Q: What does GGA-PBEsol give for Sc4V3FeO12 (space group P-1) (remark: doubtful)?
A: The formation energy referenced to the Pnma phases of ScVO$_3$ and ScFeO$_3$ is -10.23 meV/atom.